Simulation summary

Within GAM, the (001) surface of intermetallic V₂Pt [I4/mmm, #139] (11.8 Å thick) is found to have a work function of 4.63 eV.

The (10-10) surface of Sc6AgTe2 [P-62m] (13.5 Å film) was studied in DFT-r2SCAN, where its density of states within about 0.2 eV of the Fermi level equals 1.198 states/eV per atom.

Within DFT-r2SCAN, neutral interstitial O (Oᵢ) in intermetallic Au₃Ag₃Al₂ [P-62m, #189] (simulation box of 24 atoms) is found to have a density of states within about 0.4 eV of the Fermi level of 0.189 states/eV per atom.

The (10-11) surface of Ir3Sn4 [R-3m] (7.1 Å film) was studied in HISS, where its calculated band gap equals 0.00 eV.